First-principles data

Formula, System, Theory, Remark, N 1s XPS binding energy referred to the vacuum level of the surface before adsorption and calibrated to a single measured peak [eV]
(101) face of alpha-cristobalite SiO₂ carrying 4.9 hydroxyls per square nanometre as single silanols, "N atom (in a molecule with no bond to the surface; bonded to 2 C and Sn; accepting an H bond from O; one of 3 alike) of intact adsorbed Sn(NMe2)4, 0.61 nm⁻² coverage", HSE06 ΔSCF on r2SCAN+rVV10 geometries, "its lab check passed, but had no case like this", 404.65